Simulation summary

compound; symmetry; case; theory; remark; result; experiment
Pd6Au5In; Immm; (001) slab, 6.2 Å thick; r2SCAN meta-GGA; doubtful: the k-mesh, or the interpolation on it, may be too coarse; work function 5.11 eV; -
Ru2Co3Al5; P4/mmm; (110) slab, 8.2 Å thick; mTASK; -; work function 4.25 eV; -
Y7Pd2S2; Imm2; -; PET-OMat-S (machine-learned potential); -; energy of formation -1.01 eV/atom; -
Ta3Mo; P4/nmm; (101) slab, 9.4 Å thick; r2SCAN meta-GGA; -; surface energy 3.01 J/m2; -
YCu2Al3; P6/mmm; Hf substituting for Y, 1 in 6; r2SCAN meta-GGA; -; substitution energy 1.46 eV; -
ordered MoS1.25Se0.5Te0.25; Pm; two-dimensional (2D) nanosheet, 1L; DFT-LDA; -; mean electron mass 0.59 m_e; -
TiAl2; Pmmn; (010) slab, 3.7 Å thick; DFT-LDA; -; work function 3.86 eV; -
PdCoNiSn4; P1; -; HSE06 hybrid DFT; -; volume 18.4 Å³/atom; -
Co2N; -; film, in (100) orientation,, ≈8 Å thick, Co → Ir substitution at the outermost Co sites; vdW-DF3-opt1; -; density of states within about 0.2 eV of the Fermi level 0.867 states/eV per atom; -
In2BiSe2S2; Imma; -; r2SCAN meta-GGA; doubtful: the cell and its end members may not have kept one structure; energy of mixing from In2BiS4 and In2BiSe4 in the Imma structure 8.196 meV/atom; -
Cd2ZnSeTe2; I-4m2; -; Stillinger-Weber (force field); -; "elastic constant C44 25.21 GPa; Poisson's ratio (Hill average) 0.299; longitudinal speed of sound in a polycrystal 3.695 km/s; transverse speed of sound in a polycrystal 1.977 km/s; elastic Debye temperature 211.8 K"; -
MgLaAu4Zn2; R-3m; (10-10) slab, 3.9 Å thick; GGA-PBEsol; -; density of states within about 0.2 eV of the Fermi level 0.518 states/eV per atom; -
SrCuAs; -; film, in (11-20) orientation,, about 8 Å thick, orientation given in the ordered crystal's axes, with bismuth in place of the outermost arsenic; TM; -; density of states within about 0.2 eV of the Fermi level 0.349 states/eV per atom; -
wurtzite MgSe; P63mc; Cr substituting for Mg, 1 in 24; HSE06 hybrid DFT; -; "computed widest gap near the Fermi level 2.270 eV; computed gap between filled and empty levels 2.270 eV; net spin moment of the cell 4 μB; largest spin moment on one atom 3.633 μB"; undoped MgSe (zinc blende, F-43m): band gap 4.05 eV (300 K)
MnFe3Co; Cmmm; -; PET-OMat-S (machine-learned potential); -; bulk modulus 165 GPa; -
Mg7In; C2/m; substitutional Ag on the In site, 1 out of 4; MS-B86bl; -; density of states within about 0.4 eV of the Fermi level 0.408 states/eV per atom; -